{"formula": "La2GdO4Br", "sg": "P4/mmm", "xc": "r2SCAN+rVV10", "ρ [g/cm3]": 6.40, "cohesive energy E_c [eV per atom]": 6.73}